First-principles data

## fluorinated m-HfO2(-111) slab with 18.3 F atoms per nm² of surface, C atom (bonded to 3 H and C, and to Hf of the surface) of intact adsorbed AlMe2(OiPr), coverage 0.76 per nm²
r2SCAN+rVV10 results
remark: the surface is metastable, as it has a lower form; a bond of the surface opens
distance from C to its nearest bonded H neighbour: 1.09 angstrom
max. C-H bond distance: 1.10 angstrom
interatomic distance between bonded C atoms: 1.52 angstrom
C(adsorbate)-Hf(surface) bond distance: 2.85 angstrom
z − z(top heavy atom of the adsorbate-free surface): 2.3 angstrom

## pristine Pd(111), C atom (bonded to 2 H and 2 C; one of 2 alike) of intact adsorbed Ru(EtCp)2, coverage 0.95 per nm²
r2SCAN+rVV10 results
remark: partly dissociated, with a bond stretched by over 18%
distance from C to its nearest bonded H neighbour: 1.10 angstrom
max. C-H bond distance: 1.11 angstrom
shortest C–C bond length: 1.51 angstrom
maximum C–C bond length: 1.52 angstrom
z − z(top heavy atom of the adsorbate-free surface): 2.9 angstrom

## amorphous SiO2 surface at a coverage of 4.1 F atoms per nm², C atom (bonded to 2 H and 2 C; C-C 1.52 Å) of intact adsorbed BuPO3H2, coverage 0.69 per nm²
r2SCAN+rVV10 results
remark: one small patch, and a learned potential made the glass; the surface is metastable, as it has a lower form
distance from C to its nearest bonded H neighbour: 1.09 angstrom
max. C-H bond distance: 1.10 angstrom
z − z(top heavy atom of the adsorbate-free surface): 1.0 angstrom

## pristine bixbyite-type In2O3(111), C atom (bonded to 3 H and N; 1.5 Å above the adsorbate-free surface's top heavy atom; one of 2 alike) of intact adsorbed Hf(NEtMe)4, coverage 0.56 per nm²
r2SCAN+rVV10 results
distance from C to its nearest bonded H neighbour: 1.09 angstrom
max. C-H bond distance: 1.10 angstrom
bonded C–N distance: 1.46 angstrom

## clean (100) surface of TiN, C atom (bonded to 3 H and C) of intact adsorbed RuCpEt(CO)2, coverage 0.86 per nm²
r2SCAN+rVV10 results
distance from C to its nearest bonded H neighbour: 1.09 angstrom
max. C-H bond distance: 1.10 angstrom
interatomic distance between bonded C atoms: 1.52 angstrom
z − z(top heavy atom of the adsorbate-free surface): 3.4 angstrom

## bare (001) surface of C54-TiSi2, C atom (bonded to 3 H and N; one of 4 alike) of intact adsorbed Hf(NEtMe)4, coverage 0.64 per nm²
r2SCAN+rVV10 results
remark: the thin slab distorts; the surface is metastable, as it has a lower form
distance from C to its nearest bonded H neighbour: 1.09 angstrom
max. C-H bond distance: 1.10 angstrom
bonded C–N distance: 1.48 angstrom
z − z(top heavy atom of the adsorbate-free surface): 2.9 angstrom